| crystal | case | theory | remark | result |
|---|---|---|---|---|
| amorphous HfO2 with 6.7 OH per nm² | surface O atom (bonded to H and Hf, and to Al of the adsorbate; donating an H bond to O; 0.2 Å below the adsorbate-free surface's top heavy atom) beside the adsorbed product of the step O-AlMe2* + H2O → O-AlMe(OH)* + CH4 (earlier: AlMe3 monomer binds at O-H and loses Me as CH4), coverage 0.84 per nm² | r2SCAN+rVV10 | one small patch, and a learned potential made the glass; the product may have lower forms | O–H bond length 0.99 Å; O–Hf bond length 2.16 Å; O(surface)-Al(adsorbate) bond distance 1.82 Å; d(H···O) of the donated H-bond 1.70 Å |
| hydroxylated wurtzite ZnO(0001), with 5.6 bridging OH per nm² | surface O atom (bonded to H and Zn, and to Ga of the adsorbate; 0.6 Å above the adsorbate-free surface's top heavy atom) beside the adsorbed product of the step O-H* + Ga(NMe2)3 → O-Ga(NMe2)2* + HNMe2, coverage 0.92 per nm² | r2SCAN+rVV10 | the slab has an unscreened polarization field; the product may have lower forms | O–H bond length 0.96 Å; O–Zn bond length 1.99 Å; O(surface)-Ga(adsorbate) bond distance 1.94 Å |
| amorphous Ta2O5 with 4.7 OH groups/nm² | surface O atom (bonded to H and Ta, and to Hf of the adsorbate; 1.9 Å below the adsorbate-free surface's top heavy atom) beside intact adsorbed HfCl4, coverage 0.79 per nm² | r2SCAN+rVV10 | one small patch, and a learned potential made the glass; the surface is metastable, as it has a lower form | O–H bond length 0.96 Å; O–Ta bond length 2.12 Å; O(surface)-Hf(adsorbate) bond distance 2.13 Å |
| In2O3(111) (bixbyite, hydroxylated, bridging OH: 3.4 nm⁻²) | surface O atom (bonded to H and In, and to In of the adsorbate; 0.8 Å above the adsorbate-free surface's top heavy atom) beside the adsorbed product of the step O-InMe2* + H2O → O-InMe(OH)* + CH4 (earlier: InMe3 binds at O-H and loses Me as CH4), coverage 0.56 per nm² | r2SCAN+rVV10 | the product may have lower forms | O–H bond length 0.97 Å; O–In bond length 2.20 Å; O(surface)-In(adsorbate) bond distance 2.15 Å |
| (101) surface of α-cristobalite SiO2 with a single-silanol density of 4.9 nm⁻² | surface O atom (bonded to H and Si, and to Ga of the adsorbate; donating an H bond to O; level with the adsorbate-free surface's top heavy atom) beside intact adsorbed Ga2Cl6, coverage 0.61 per nm² | r2SCAN+rVV10 | partly dissociated, with a bond stretched by over 18% | O–H bond length 0.98 Å; O–Si bond length 1.70 Å; O(surface)-Ga(adsorbate) bond distance 1.98 Å; d(H···O) of the donated H-bond 2.15 Å |
| OH-terminated anatase TiO2(001) (4.7 terminal OH nm⁻²) | O atom (in C3H8O2Ti; bonded to H and Ti; accepting an H bond from O, donating an H bond to O) of the adsorbed product of the step (O)2Ti(OiPr)2* + H2O → (O)2Ti(OH)(OiPr)* + iPrOH (earlier: Ti(OiPr)4 binds at O-H and loses OiPr as iPrOH, then the grafted group loses OiPr as iPrOH to another O-H), coverage 0.78 per nm² | r2SCAN+rVV10 | the real surface's full reconstruction is left out; the product may have lower forms | O–H bond length 0.97 Å; O–Ti bond length 1.83 Å; H-bond distance as acceptor, measured to the H on the donor O 2.05 Å; d(H···O) of the donated H-bond 1.97 Å; height h above the top non-H atom of the adsorbate-free slab 1.7 Å |